DFT results

PET-OMat-S (machine-learned potential) run on Ge₆SSe₃Te₂ (space group C2/m), at 4.5 GPa finished: volume = 22 Å³/atom